{"formula": "clean (10-10) surface of AlN following HCl adsorption to a coverage of 9.7 molecules/nm²", "case": "surface area of 0.93 nm² per cell", "xc": "r2SCAN+rVV10", "remark": "a rebuilt layer, which a real surface needn't reach", "mean Bader charge of lifted surface Al bonded to 4 Cl from the added atoms, before modification [e]": 2.43, "mean net Bader charge after modification, lifted surface Al atoms bonded to 4 added Cl atoms [e]": 2.47}